## GeSiAs2O (Cc), constrained to the GeSiSb2O lattice
GGA-PBEsol results
mean NN distance: 2.003 angstrom
average distance from the As site to its 3 nearest neighbors: 2.464 angstrom

## Cr3Se4 (C2/m), on the lattice of Ni3Se4
GGA-PBEsol results
mean NN distance: 2.405 angstrom
mean first-shell distance at the Cr site: 2.474 angstrom

## WTe2, sheet, +1% biaxial strain in its plane
GGA-PBEsol results
mean NN distance: 2.719 angstrom
separation of the outermost nuclei along the surface normal: 3.599 angstrom
smallest first-neighbour distance of tellurium: 2.719 angstrom
maximum first-shell Te–neighbour separation r_max: 2.719 angstrom

## TiO2 (P42/nmc), constrained to the HfO2 lattice
GGA-PBEsol results
mean NN distance: 1.945 angstrom
average distance from the Ti site to its 4 nearest neighbors: 1.945 angstrom

## HfTiW2Mo2 (Imm2), +2% biaxial strain in the (001) plane, other dimensions held
GGA-PBEsol results
mean NN distance: 2.801 angstrom
smallest first-neighbour distance of tungsten: 2.655 angstrom
maximum first-shell W–neighbour separation r_max: 2.702 angstrom

## Pb6Si5C (P3m1), on the lattice of Sn6Si5C
GGA-PBEsol results
mean NN distance: 2.458 angstrom
mean first-shell distance at the Pb site: 2.683 angstrom

## YSc3GaN5 (R3m), on the lattice of YSc3InN5
GGA-PBEsol results
mean NN distance: 2.279 angstrom
average distance from the Ga site to its 6 nearest neighbors: 2.233 angstrom

## ordered W0.5Mo0.5N (P-3m1), uniaxial [1-100] strain of +3%, laterally clamped
GGA-PBEsol results
mean NN distance: 2.182 angstrom
smallest first-neighbour distance of nitrogen: 2.179 angstrom
maximum first-shell N–neighbour separation r_max: 2.197 angstrom